GaAs (F-43m) with Y on 3.12% of the Ga sites (6.9×10²⁰ cm⁻³), periodic array of neutral dopants, at the undoped r2SCAN lattice, no spin-orbit coupling
functional: LAK on r2SCAN geometries
remark: not checked against measurements
number of free charge carriers in the host bands per impurity atom: 0.00

InSb:As (F-43m, N_As = 4.5×10²⁰ cm⁻³, 3.12% of Sb sites), periodic doping, neutral charge state, lattice vectors held at pristine r2SCAN+rVV10 values, SOC off
functional: HSE06 on r2SCAN geometries
remark: not checked against measurements
number of free charge carriers in the host bands per impurity atom: 0.00
calculated band gap E_g of the undoped host: 0.317 eV
energy separation of filled and empty bands in the doped crystal at the calculated k-points: 0.248 eV

InP (F-43m) with 6.25% of the P atoms replaced by Sb (1.2×10²¹ cm⁻³), periodic doping, neutral charge state, lattice vectors held at pristine r2SCAN+rVV10 values, SOC off
functional: HSE06 on r2SCAN geometries
remark: not checked against measurements
number of free charge carriers in the host bands per impurity atom: 0.00
calculated band gap E_g of the undoped host: 1.389 eV
energy separation of filled and empty bands in the doped crystal at the calculated k-points: 1.332 eV

cubic BN (F-43m) with C/(C+B) = 3.12% (2.7×10²¹ cm⁻³), periodically repeated neutral impurity with 3m point symmetry, at the pure host's r2SCAN lattice constants, SOC not included
functional: TASK on r2SCAN geometries
remark: not checked against measurements; one dopant per cell can't show mixed charge states
number of free charge carriers in the host bands per impurity atom: 0.00

crystalline InAlP₂ (P-4m2) with 6.8×10²⁰ cm⁻³ of Ge impurities at 6.25% In-site occupancy, neutral dopants arranged periodically in an ordered alloy, fixed undoped r2SCAN cell, without spin-orbit interaction
functional: LAK on r2SCAN geometries
remark: not checked against measurements; one dopant per cell can't show mixed charge states
number of free charge carriers in the host bands per impurity atom: 0.00

β-Ga2O3 (C2/m) with Ti on 1.67% of the Ga sites (6.3×10²⁰ cm⁻³), periodic array of neutral dopants, site beside 6 O, at the undoped r2SCAN lattice, no spin-orbit coupling
functional: TASK on r2SCAN geometries
remark: not checked against measurements; one dopant per cell can't show mixed charge states
number of free charge carriers in the host bands per impurity atom: 0.00

GaAlAs₂ in the P-4m2 structure with 6.25% O occupancy of the As sublattice (1.4×10²¹ cm⁻³), ordered alloy, periodic array of neutral dopants, at the undoped r2SCAN lattice, site symmetry mm2, no spin-orbit coupling
functional: HSE06 on r2SCAN geometries
remark: not checked against measurements; another form is close in energy, and other methods may prefer it; one dopant per cell can't show mixed charge states
number of free charge carriers in the host bands per impurity atom: 0.00

AlN:C (P6₃mc) with [C] = 6.7×10²⁰ cm⁻³ (1.39% of Al sites), neutral-dopant supercell, cell held at the pristine r2SCAN lattice, mirror-only site symmetry, spin-orbit coupling omitted
functional: TASK on r2SCAN geometries
remark: not checked against measurements; another form is close in energy, and other methods may prefer it; one dopant per cell can't show mixed charge states
number of free charge carriers in the host bands per impurity atom: 0.00